| formula | symmetry | case | method | remark | γ_surf [J m⁻²] |
|---|---|---|---|---|---|
| antiperovskite La₃SnN | - | (2 1 0)-oriented surface | r²SCAN | - | 0.96 |
| tetragonal tantalum gallium silicide (TaGa₂Si) | I4/mmm, no. 139 | (1 1 2)-oriented surface | r²SCAN | - | 0.29 |
| trigonal magnesium palladium titanium bromide (Mg₆PdTi₅Br₃₆) | P321, no. 150 | (101̄2)-oriented surface | r²SCAN | - | 0.11 |
| orthorhombic Hf1 O5 Sb2 | Pbcn, no. 60 | (1 0 0)-oriented surface | r²SCAN | - | 0.46 |
| cubic scandium cobalt antimonide (ScCoSb) | F4̄3m, no. 216 | (1 1 0)-oriented surface | r²SCAN | - | 1.24 |
| Mo2P | Pnnm | (421) surface | r²SCAN | - | 1.89 |
| tetragonal actinium tungsten nitride (AcWN₃) | P4mm, no. 99 | (2 1 0)-oriented surface | r²SCAN | - | 1.42 |
| orthorhombic intermetallic CaMgCu₂Al₂ | Cmmm, no. 65 | (2 2 1)-oriented surface | GGA-PBEsol | - | 1.09 |
| tetragonal Al2 C1 O1 | I4̄2d, no. 122 | (1 0 2)-oriented surface | r²SCAN | - | 2.18 |
| trigonal aluminum chromium vanadium oxide (Al₅Cr₂V₅O₁₈) | P3̄, no. 147 | (011̄3)-oriented surface | r²SCAN | may be polar | 1.71 |
| Al3VO6 | P-1 | (100) surface | r2SCAN+U | - | 1.69 |
| orthorhombic Be2 Ga1 Ge1 N5 Si1 | C222, no. 21 | (1 5 0)-oriented surface | r²SCAN | - | 2.56 |